First-principles data

Calculations on wurtzite ZnO with Na on 8.33% of the cation sites and Sc on 8.33% of the cation sites (stress-free, one quasi-random Zn40Na4Sc4O48 cell, lowest unconstrained path found for polarization reversal in 48 formula units) with HSE06 on r2SCAN+rVV10 geometries yield a calculated bandgap (at the transition state) of 2.73 eV.

With r²SCAN, we obtain for a Ga atom (bonded to 4 O; 3.00 Å from the defect) at interstitial H (charge -1; as H on metal; nearest metals Ga at 1.6 Å, Ga at 2.3 Å, Ga at 2.4 Å, Ga at 2.8 Å and Ga at 3.0 Å) in amorphous indium-gallium oxide (1:5 In:Ga) (remark: not checked against measurements; a learned potential made the glass; usually not the lowest form at this charge; without the cell's charged background, about 0.2 eV higher per unit of positive charge; with the core hole its sign may differ) an initial-state Ga 1s core-level binding energy shift relative to the Ga average in the defect-free film of -0.48 eV and an initial-state Ga 1s core-level binding energy shift relative to the same atom in the defect-free structure of -0.04 eV.

With r²SCAN, we obtain for Sr replacing Hf adjacent to N replacing O (Sr$_\text{Hf}$–N$_\text{O}$) in ordered Hf$_{0.5}$Zr$_{0.5}$O$_2$ (Pc) (polar orthorhombic phase, Hf and Zr in alternate (001) planes, charge -1, on the O site with 2 Hf at 2.12 to 2.24 Å and 2 Zr at 2.15 to 2.26 Å) (remark: such values missed their lab check) an initial-state chemical shift of the oxygen 1s binding energy, referenced to the perfect lattice, for the atom with the higher value of 2 distinct kinds lying 3.0 Å from the centre of the defect of -0.21 eV, an initial-state O 1s ΔBE referenced to the defect-free host (1 atom, distance to defect center 3.2 Å, algebraic minimum over 2 nonequivalent sites at that distance) of -0.66 eV, an initial-state chemical shift of the oxygen 1s binding energy, referenced to the perfect lattice, for the atom with the higher value of 2 distinct kinds lying 3.2 Å from the centre of the defect of -0.29 eV, an initial-state O 1s core-level binding energy shift relative to the pristine crystal for an atom 3.3 Å from the defect center of -0.13 eV and an initial-state O 1s core-level binding energy shift relative to the pristine crystal for an atom 3.7 Å from the defect center of -0.49 eV.

Calculations on an O atom (bonded to C and Si, and to Si of the surface) of intact adsorbed Si(OEt)4 on SiO$_2$ (amorphous, dried, strained and exposed Si, free OH: 1.4/nm²) (coverage 0.69 per nm²) with PBEsol ΔSCF on r2SCAN+rVV10 geometries (remark: not checked against measurements; one small patch, and a learned potential made the glass; the surface is metastable, as it has a lower form; at best metastable, as a reacted form is lower) yield an O 1s binding energy minus that of O attached to C and Si in gas-phase Si(OC2H5)4 of 2.20 eV.